Computed values

Formula	Symmetry	Functional	Bulk modulus [GPa]
DyPdBi	F4̄3m	r2SCAN meta-GGA	89